DFT results

compound; symmetry; functional; result
Ti3SiC2; P63/mmc; DFT-r2SCAN; "plasma energy 4.3 eV; root mean square Fermi speed 0.48 ×10⁶ m/s; states of both spins at Fermi level 0.37 per eV per atom; electron phonon coupling lambda 0.39; transport electron phonon coupling 0.41; phonon energy below which half of the transport coupling lies 34 meV"
Hf₂Zr₂C₃; C2/m; PBEsol+SOC; "plasma energy 3.6 eV; root mean square Fermi speed 0.46 ×10⁶ m/s; coupling weighted logarithmic mean phonon energy 34 meV; coupling weighted root mean square phonon energy 47 meV; lambda times mean square phonon energy 660 meV²; phonon energy below which half of lambda lies 29 meV"
ZrAgSn₂; P4/nmm; PBEsol+SOC; "plasma energy 3.9 eV; root mean square Fermi speed 0.49 ×10⁶ m/s; states of both spins at Fermi level 0.50 per eV per atom; electron phonon coupling lambda 0.39; transport electron phonon coupling 0.39; phonon energy below which half of the transport coupling lies 16 meV"
L12 ZrPt3; Pm-3m; PBEsol+SOC; "plasma energy 2.2 eV; root mean square Fermi speed 0.50 ×10⁶ m/s; coupling weighted logarithmic mean phonon energy 14 meV; coupling weighted root mean square phonon energy 18 meV; lambda times mean square phonon energy 17 meV²; phonon energy below which half of lambda lies 17 meV"
Cu₂As; P4/nmm; DFT-r2SCAN; "plasma energy (a) 6.8 eV; plasma energy (c) 5.4 eV"
MoMn2B4; Immm; DFT-PBEsol; "plasma energy (carriers by spin, majority) 2.6 eV; states at Fermi level (carriers by spin, majority) 0.09 per eV per atom; electron phonon coupling lambda (carriers by spin, majority) 0.12; transport electron phonon coupling (carriers by spin, majority) 0.14; plasma energy (carriers by spin, minority) 3.4 eV; states at Fermi level (carriers by spin, minority) 0.22 per eV per atom"
rock-salt plutonium bismuthide; -; DFT-PBEsol; "plasma energy (carriers by spin, each) 1.1 eV; states at Fermi level (carriers by spin, each) 2.83 per eV per atom; electron phonon coupling lambda (carriers by spin, each) 0.12; transport electron phonon coupling (carriers by spin, each) 0.12"
alpha-ditantalum carbide; P3̄m1; PBEsol+SOC; "plasma energy (a) 2.4 eV; plasma energy (c) 2.8 eV"
GaZr3N2; P63/mmc; DFT-r2SCAN; "plasma energy (a) 3.1 eV; plasma energy (c) 3.0 eV"
Sc2InS; R-3m; DFT-r2SCAN; "plasma energy (a) 4.1 eV; plasma energy (c) 3.1 eV"
YTaB4; P6/mmm; DFT-r2SCAN; "plasma energy 4.7 eV; root mean square Fermi speed 0.78 ×10⁶ m/s; coupling weighted logarithmic mean phonon energy 40 meV; coupling weighted root mean square phonon energy 56 meV; lambda times mean square phonon energy 660 meV²; phonon energy below which half of lambda lies 50 meV"
Rh₅Zn₄Ga; P4/mmm; DFT-r2SCAN; "plasma energy 6.3 eV; root mean square Fermi speed 0.73 ×10⁶ m/s; coupling weighted logarithmic mean phonon energy 15 meV; coupling weighted root mean square phonon energy 17 meV; lambda times mean square phonon energy 48 meV²; phonon energy below which half of lambda lies 15 meV"
Heusler Ru₂MnGa; Fm3̄m; DFT-PBEsol; "plasma energy (carriers by spin, each) 1.8 eV; states at Fermi level (carriers by spin, each) 0.18 per eV per atom; electron phonon coupling lambda (carriers by spin, each) 0.19; transport electron phonon coupling (carriers by spin, each) 0.19"
Co₆Ge₂Si; Amm2; DFT-PBEsol; "plasma energy (carriers by spin, each) 1.6 eV; states at Fermi level (carriers by spin, each) 0.61 per eV per atom; electron phonon coupling lambda (carriers by spin, each) 0.57; transport electron phonon coupling (carriers by spin, each) 0.57"
TaW₇; P4/mmm; PBEsol+SOC; "plasma energy (a) 6.0 eV; plasma energy (c) 6.0 eV"
HfTa₃C₄; Pm3̄m; PBEsol+SOC; "plasma energy 7.2 eV; root mean square Fermi speed 0.88 ×10⁶ m/s; states of both spins at Fermi level 0.29 per eV per atom; electron phonon coupling lambda 0.66; transport electron phonon coupling 0.85; phonon energy below which half of the transport coupling lies 17 meV"
C14 Laves phase ZrRe₂; -; DFT-r2SCAN; "plasma energy 4.2 eV; root mean square Fermi speed 0.40 ×10⁶ m/s; coupling weighted logarithmic mean phonon energy 14 meV; coupling weighted root mean square phonon energy 15 meV; lambda times mean square phonon energy 230 meV²; phonon energy below which half of lambda lies 14 meV"
Pt2In3; P-3m1; DFT-r2SCAN; "plasma energy 5.4 eV; root mean square Fermi speed 1.05 ×10⁶ m/s; states of both spins at Fermi level 0.20 per eV per atom; electron phonon coupling lambda 0.22; transport electron phonon coupling 0.23; phonon energy below which half of the transport coupling lies 8.9 meV"
DyRu₄B₄; I4₁/acd; DFT-PBEsol; "plasma energy 2.3 eV; root mean square Fermi speed 0.16 ×10⁶ m/s; coupling weighted logarithmic mean phonon energy 23 meV; coupling weighted root mean square phonon energy 35 meV; lambda times mean square phonon energy 900 meV²; phonon energy below which half of lambda lies 21 meV"
W₃Mo; I4/mmm; PBEsol+SOC; "plasma energy 7.0 eV; root mean square Fermi speed 0.82 ×10⁶ m/s; states of both spins at Fermi level 0.44 per eV per atom; electron phonon coupling lambda 0.29; transport electron phonon coupling 0.27; phonon energy below which half of the transport coupling lies 21 meV"
ThSi; Pnma; DFT-r2SCAN; "plasma energy (a) 2.5 eV; plasma energy (b) 2.8 eV; plasma energy (c) 3.2 eV"
YRuSi; Pnma; DFT-r2SCAN; "plasma energy 3.0 eV; root mean square Fermi speed 0.27 ×10⁶ m/s; coupling weighted logarithmic mean phonon energy 18 meV; coupling weighted root mean square phonon energy 22 meV; lambda times mean square phonon energy 280 meV²; phonon energy below which half of lambda lies 18 meV"
Sc₃Cu₄Si₄; Immm; DFT-r2SCAN; "plasma energy 3.2 eV; root mean square Fermi speed 0.54 ×10⁶ m/s; coupling weighted logarithmic mean phonon energy 23 meV; coupling weighted root mean square phonon energy 28 meV; lambda times mean square phonon energy 110 meV²; phonon energy below which half of lambda lies 25 meV"
LaZn₃Ge; Cmcm; DFT-r2SCAN; "plasma energy 4.6 eV; root mean square Fermi speed 0.73 ×10⁶ m/s; states of both spins at Fermi level 0.29 per eV per atom; electron phonon coupling lambda 0.38; transport electron phonon coupling 0.38; phonon energy below which half of the transport coupling lies 12 meV"